{"formula": "W(110) (bare) against a-Si3N4 terminated by NH2 at 4.3 per nm² and NH at 4.3 per nm²", "case": "initial uptake of (diisopropylamino)silane with no inhibitor, 10 Pa precursor partial pressure", "xc": "transition-state theory on optB88-vdW//r2SCAN+rVV10 (no better than guessing on published processes)", "remark": "r2SCAN+rVV10 missed its lab check on sticking probabilities; first steps on ideal surfaces, not a film's selectivity; one patch of a glass that a learned potential made; the slab has a lower form; this approach missed its lab check on selectivity; uptake on Si3N4 may be too low; uptake on W(110) may be too high", "base-10 logarithm of the uptake rate on W(110) relative to Si3N4 at 150 °C": 11.4, "base-10 logarithm of the uptake rate on W(110) relative to Si3N4 at 250 °C": 10.4, "base-10 logarithm of the uptake rate on W(110) relative to Si3N4 at 350 °C": 9.8}
{"formula": "a-InGaZnO (In:Ga:Zn = 1:2:1)", "case": "H atom (neighbours Ga at 1.67 Å (which has 4 O), Zn at 1.74 Å (4 O); nearest O at 2.39 and 2.41 Å) at interstitial H (charge -1; as H on metal; nearest metals Ga at 1.7 Å, Zn at 1.7 Å, Ga at 2.5 Å, Zn at 2.7 Å and Ga at 3.0 Å)", "xc": "HSE06 on r2SCAN geometries", "remark": "such values missed their lab check, which had only other elements; a learned potential made the glass; usually not the lowest form at this charge; includes a lasting rearrangement of the glass", "²H quadrupole coupling constant C_Q [MHz]": 0.053, "EFG tensor asymmetry": 0.58}